Calculated properties

| formula | case | functional | remark | result |
|---|---|---|---|---|
| pristine (001) facet of C54-type TiSi$_{2}$ | surface Ti atom (bonded to 8 Si, and to O of the adsorbate; level with the adsorbate-free surface's top heavy atom; one of 2 alike) beside intact adsorbed CF3COOH, coverage 0.64 per nm² | r²SCAN ΔSCF on r²SCAN+rVV10 geometries | its lab check passed, but had no case like this; the thin slab distorts; the surface is metastable, as it has a lower form | titanium 2p3/2 core-electron binding energy shift (ΔCEBE) from the same level in the substrate 0.56 eV; Ti 2p3/2 CLS in the initial-state approximation, relative to the substrate peak 0.92 eV; Ti 2p3/2 XPS shift due to final-state effects, measured from the substrate's own peak -0.36 eV |
| TiN(111) with a complete O monolayer at the would-be N positions and 1/3 ML of H bound to O | surface Ti atom (bonded to 3 O, and to O of the adsorbate; 0.6 Å above the adsorbate-free surface's top heavy atom) beside intact adsorbed OH, coverage 1.08 per nm² | RPBE ΔSCF on r²SCAN+rVV10 geometries | its lab check passed, but had no case like this; an idealized termination; at best metastable, as a reacted form is lower; a bond of the surface opens | titanium 2p3/2 core-electron binding energy shift (ΔCEBE) from the same level in the substrate 1.15 eV |
| uncovered (111) face of rhodium | Ti atom (in Cl3Ti; bonded to 3 Cl, and to 3 Rh of the surface) of the adsorbed product of the step TiCl4 → TiCl3* + Cl*, coverage 1.01 per nm² | r²SCAN ΔSCF on r²SCAN+rVV10 geometries | not checked against measurements; the product may have lower forms; less sure for a transition metal in a compound | work-function-corrected Ti 2p3/2 binding energy shift vs. Ti with 4 bonded Cl neighbours in TiCl$_{4}$ vapour (Φ of the adsorbate-free surface added) -4.74 eV; initial-state component of the Ti 2p3/2 XPS chemical shift with respect to Ti coordinated by 4 Cl in gaseous TiCl$_{4}$, after addition of the adsorbate-free substrate's work function -1.39 eV; core-hole screening part of ΔE$_{B}$(Ti 2p3/2) relative to Ti coordinated by 4 Cl in TiCl$_{4}$(g), with the adsorbate-free work function Φ added -3.35 eV |
| bare, unpassivated (101) surface of the anatase polymorph of TiO$_{2}$ | surface Ti atom (bonded to 5 O, and to O of the adsorbate; 0.7 Å below the adsorbate-free surface's top heavy atom) beside intact adsorbed HCOOH, coverage 0.86 per nm² | PBEsol ΔSCF on r²SCAN+rVV10 geometries | less sure for a transition metal in a compound | titanium 2p3/2 core-electron binding energy shift (ΔCEBE) from the same level in the substrate 0.13 eV |